According to r2SCAN+rVV10, C9H4N3OSTl (space group No. 14) has a calculated band gap of 2.06 eV.
According to r2SCAN, CaAu2Si (space group No. 63) has an elastic constant (C44) of 27.3 GPa, an elastic constant (C55) of 26.4 GPa and an elastic constant (C66) of 14.7 GPa.